Simulation summary

The reaction N-H* + Ru(tmm)(CO)3 → N-Ru(CO)3(tmm·H)* (Ru(tmm)(CO)3 = tricarbonyl(trimethylenemethane)ruthenium) on aminated monoclinic HfO2(001) with 3.8 × 10¹⁴ cm⁻² bridging NH2 and 3.8 × 10¹⁴ cm⁻² bridging OH (simulation cell cross-section 1.06 nm²) was studied in rev-vdW-DF2//r2SCAN+rVV10 (remark: r2SCAN+rVV10 missed its lab check on barriers; the slab has a lower form), where its apparent barrier (transition state vs. separated reactants) equals 1.12 eV. The reaction [C2H5O]* + HfCl4 → Cl* + [C2H5O]HfCl3 at a full inhibitor layer of (3-aminopropyl)triethoxysilane (bound by APTES → SiC7H18NO2* + C2H5O*; 1.3 per nm²) on clean W(110) (simulation cell cross-section 1.48 nm²) was studied in rev-vdW-DF2//r2SCAN+rVV10 (remark: not checked against measurements; the reference layer relaxed to a lower form), where its apparent barrier (transition state vs. separated reactants) equals 0.56 eV, its activation energy from the adsorbed state equals 1.01 eV and its energy of the separated products relative to the separated reactants equals -0.39 eV. Within optB88-vdW//r2SCAN+rVV10, the reaction [CH3O]* + Ru(tmm)(CO)3 → [CH3O]Ru(tmm)(CO)2* + CO (Ru(tmm)(CO)3 = tricarbonyl(trimethylenemethane)ruthenium) at a full inhibitor layer of trimethoxy(phenyl)silane (bound by SiPh(OMe)3 → SiC8H11O2* + CH3O*; 1.1 per nm²) on pristine (100) surface of TiN (simulation cell cross-section 1.78 nm²) (remark: not checked against measurements; from a constrained structure, not a true saddle) is found to have an apparent barrier (transition state vs. separated reactants) of 0.94 eV and an activation energy from the adsorbed state of 1.89 eV. The reaction [C6H6N]* + CoCp2 → C5H5* + [C6H6N]Co(C5H5)* (CoCp2 = bis(cyclopentadienyl)cobalt) at a full inhibitor layer of aniline (bound by aniline → C6H6N* + ½ H2; 1.9 per nm²) on bare Ru(0001) (1.57 nm² cell) was studied in rev-vdW-DF2//r2SCAN+rVV10 (remark: not checked against measurements), where its apparent barrier (transition state vs. separated reactants) equals -0.31 eV, its activation energy from the adsorbed state equals 0.65 eV and its ΔE_r for forming the adsorbed products from the non-interacting reactants equals -0.83 eV.